orthorhombic GeO$_8$Si$_2$Ti (#71) (+2% (100) biaxial strain) was studied in r²SCAN, where its hole mass (harmonic mean over directions) equals 1.643 m_e, its energy relative to the unstrained cell equals 9.125 meV/atom and its mean in-plane stress, positive in tension equals 8.398 GPa.

orthorhombic Cd$_2$Ge$_2$S$_3$Te (#47) was studied in LAK, where its density of states within about 0.2 eV of the Fermi level equals 0.091 states/eV per atom.

orthorhombic Au$_4$Sb$_4$SiSn (#38) was studied in GGA-PBE, where its calculated band gap equals 0.00 eV.

Zr4O7Te (Pmm2) (-1.2% uniaxial strain along [010]) was studied in PET-OMAD-S (machine-learned potential), where its volume equals 14.0 Å³/atom.

tetragonal Br$_2$CdO$_2$Zr (#99) (P = 2 GPa) was studied in DFT-LDA, where its mean electron mass equals 0.35 m_e.

tetragonal Ba$_2$O$_6$PbSn (#123) (-1% (001) biaxial strain) was studied in DFT-LDA, where its calculated band gap equals 0.00 eV.

orthorhombic MnNi$_2$Pt (#47) was studied in MACE-MPA-0 (machine-learned potential), where its energy of formation equals -0.13 eV/atom.

Ba2BiTaO6 (P4/mmm) (at 16 GPa) was studied in DFT-LDA, where its volume equals 13.9 Å³/atom.

hexagonal Ge$_6$O$_8$Si (#186) was studied in GGA-PBE (remark: doubtful: it includes the strain energy of another functional's geometry), where its energy of formation equals -1.41 eV/atom.

A nanosheet of BaSb$_2$Te$_4$ (keeping the PbSb$_2$Te$_4$ lattice) was studied in GGA-PBEsol, where its mean distance to the nearest neighbour equals 3.091 Å, its height between the outermost atoms equals 11.80 Å and its mean distance from the Ba site to its 6 nearest neighbours equals 3.390 Å.

Within GGA-PBE, rhombohedral MgO$_2$ (#166) (+3.6% shear deformation between [1-100] and [0001]) is found to have an energy relative to the unstrained cell of 2.354 meV/atom and a shear stress of 2.029 GPa.

Within GGA-PBE, NaFeAs (P4/nmm) (-3% biaxial strain in the (001) plane) is found to have a volume of 17.6 Å³/atom.